Simulation summary

r2SCAN+rVV10 predicts that C14H18Cl2HgN2 (space group P-4b2, tetragonal) has an average QTAIM atomic volume of N of 13.1 Å3, an average QTAIM atomic volume of H of 6.9 Å3, an average QTAIM atomic volume of Hg of 19.2 Å3, an average QTAIM atomic volume of C of 10.3 Å3 and an average QTAIM atomic volume of Cl of 29.6 Å3.

r2SCAN predicts that BaTcH9 (space group P63/mmc, hexagonal) has an average QTAIM atomic volume of Ba of 26.2 Å3, an average QTAIM atomic volume of Tc of 12.8 Å3 and an average QTAIM atomic volume of H of 8.3 Å3.